With HSE06 hybrid DFT, we obtain for Zr27O49 (P3m1, No. 156) a calculated minimum vertical band gap of 0.666 eV.

Calculations on C16H28N2O2Zn (C2, No. 5) with RS-DDH (remark: doubtful: the k-mesh, or the interpolation on it, may be too coarse) yield a calculated minimum vertical band gap of 6.087 eV.